Simulation summary

1. monoclinic InGaZnO4 (P2/m), H(i)-Li(Zn) pair, ordered cations, ground-state configuration in each charge state: HSE06 (remark: not checked against measurements) lowest principal value of the force dipole tensor at defect charge q = 0 (positive when it dilates the crystal) -3.8 eV, P2 (q = 0), elastic dipole tensor eigenvalue with P1 ≤ P2 ≤ P3 (positive for expansion) -0.5 eV, maximum eigenvalue of the elastic dipole tensor Pij for q = 0 (positive = expansive) 3.3 eV